Calculated properties

Pd12AgBi3 [P4/mmm, #123] was studied in r²SCAN, where its ΔHf equals -0.2 eV atom⁻¹.

Within r²SCAN, VAs [Cmcm, #63] is found to have a ΔHf of -0.7 eV atom⁻¹.

Pt2Mo-type VNi2 [Immm, #71] was studied in r²SCAN, where its ΔHf equals -0.2 eV atom⁻¹.

Al15Ge16SbO48 [P312, #149] was studied in r²SCAN, where its ΔHf equals -2.4 eV atom⁻¹.

Within r2SCAN+U, CuNi8Rh15O32 [Cm] is found to have a ΔHf of -1.0 eV atom⁻¹.

orthorhombic GdTiO3 was studied in r2SCAN+rVV10, where its ΔHf equals -3.6 eV atom⁻¹.

Within r²SCAN, ZrPt5As [P4/mmm, #123] is found to have a ΔHf of -0.8 eV atom⁻¹.

HfZr3BN3 [Pm-3m, #221] was studied in r²SCAN, where its ΔHf equals -1.6 eV atom⁻¹.

Within r²SCAN, Zr12Fe11Si12 [Pm, #6] (spin-paired calculation) is found to have a ΔHf of -0.6 eV atom⁻¹.

Cd2SnSiN4 [Pmn21, #31] was studied in HSE06, where its ΔHf equals -0.1 eV atom⁻¹.

Within r2SCAN-L, SrAg2Au [I4/mmm, #139] is found to have a ΔHf of -0.2 eV atom⁻¹.

Rb2ZrTe3 [P21/c, #14] was studied in r2SCAN+rVV10, where its ΔHf equals -1.2 eV atom⁻¹.

MoCoB2 [Pnma] (no spin) was studied in r²SCAN, where its ΔHf equals -0.4 eV atom⁻¹.

Within r²SCAN, Zr4Ni3Rh [Pmm2, #25] is found to have a ΔHf of -0.5 eV atom⁻¹.

Within r²SCAN, W5Si3 [I4/mcm] is found to have a ΔHf of -0.2 eV atom⁻¹. Experimentally, it has a formation enthalpy of -32.16 kcal/mol, or -0.1743 eV/atom (298 K).

W18Si36C [P-4m2, #115] (spin-paired calculation) was studied in r²SCAN, where its ΔHf equals -0.2 eV atom⁻¹.